Computed values

With PBE+D3(BJ), we obtain for Sn2TeSSe2 (P2/m, No. 10) an atomic volume of 26 A^3/atom.
With DFT (PBEsol), we obtain for the (11-20) face of wurtzite aluminium antimonide (10.9 Å slab) a surface energy γ of 0.6 J/m^2.
Calculations on the (11-20) face of TaNbC2 (P-6m2, No. 187) (3.7 Å slab) with DFT-LDA (remark: doubtful) yield a work function Φ of 4.3 eV.
Calculations on P substituting for O (next to 1 Hf and 2 Zr) in HfZr2TiO8 (Cmmm) (1 in 16) with DFT (PBEsol) yield a theoretical occupied-unoccupied gap of 0.319 eV.
Calculations on a Ga_Si center (site 1 of 2) in Ge2Si (P3m1, No. 156) (+4.5% (0001) biaxial strain ({111} of the parent cubic lattice), 1 out of 8 replaced) with DFT-LDA (remark: doubtful: it includes the strain energy of another functional's geometry) yield a substitution energy E_sub of 0.1 eV.
With PET-OMat-S+D3(BJ) (machine-learned potential), we obtain for InGa2Al2Sb5 (R3m, No. 160) an elastic modulus C44 of 22.93 GPa.
Calculations on the (100) face of WTaSi4 (Cmmm, No. 65) (6.9 Å slab) with DFT-LDA yield a D(E) averaged from about 0.2 eV below to about 0.2 eV above E_F of 0.719 states/eV per atom.
Calculations on Sb substituting for Si (site 2 of 2) in HfSnSi2O8 (I-4m2) (1 in 6) with DFT (PBEsol) yield an a-axis length of 6.553 Å, a length of lattice vector c of 6.155 Å, a mean dopant–neighbour distance over the 4 closest atoms of 1.964 Å and a relative change in volume per atom of 2.710 %.